SrCaNF (space group R3m)
functional: DFT (r2SCAN)
remark: without LO-TO splitting
highest phonon wavenumber at q = 0 (without LO–TO splitting): 488 1/cm